Computed values

Crystal  Symmetry  Functional  Result
Cu₂Y₅  C2/c, no. 15  r²SCAN  distance between the nearest yttrium and copper atoms 2.79 Å
Ga₄Ni₄Sr₃  I4̄3m, no. 217  r²SCAN  average Bader charge of Sr 1.30 e; average Bader charge of Ni -0.56 e; average Bader charge of Ga -0.41 e
Ag₂BaBr₄  I4̄2d, no. 122  r2SCAN+rVV10 shifted to the HSE06 gap  ordinary-ray index of refraction at a wavelength of 589 nm 1.98; refractive index along the c axis at 589 nm 2.02
AgPdLa  P6̄2m, no. 189  r²SCAN  optical reflectivity R at 450 nm 38 %; optical reflectivity R at 550 nm 44 %; optical reflectivity R at 633 nm 53 %; optical reflectivity R at 650 nm 54 %
IrPt6Zn  C2/m  r²SCAN  Ir local moment 0.30 Bohr magnetons
CaInBi2  P4/mmm  r2SCAN+rVV10  B_0 37 GPa
PbRb₆Cl₈  R3̄, no. 148  r2SCAN+rVV10  m_e* in the ab plane 2.3 m0; effective electron mass in the c direction 3.8 m0
Cd(C₄H₃N₂Cl)₂(SCN)₂  P1̄, no. 2  r2SCAN+rVV10  elastic constant C44 10.5 GPa; elastic constant C55 10.6 GPa; elastic constant C66 7.2 GPa; elastic constant C14 1.4 GPa; elastic constant C15 6.7 GPa; elastic constant C16 -0.3 GPa
C₈H₆Cl₂O₂  P1̄, no. 2  r2SCAN+rVV10  electron effective mass at 10° from the normal to the ab plane 1.9 m0; electron mass 5° off the a-axis 3.8 m0; m_e* at 16° from b 5.9 m0
Zr6PtAs2  P-62m  r²SCAN  interband ε_2 at 0.5 eV 67; interband ε_2 at 0.75 eV 41; interband ε_2 at 1 eV 32; interband ε_2 at 1.25 eV 33; interband ε_2 at 1.5 eV 35; interband ε_2 at 2 eV 21
Sn₂Al₂Y₃  Immm, no. 71  r²SCAN  average Bader volume of Y 18.4 Å³; average Bader volume of Al 19.4 Å³; average Bader volume of Sn 40.0 Å³
TlRbB₂Br₈  R3̄, no. 148  r2SCAN+rVV10  valence-band separation E_v1 − E_v2 0.00 eV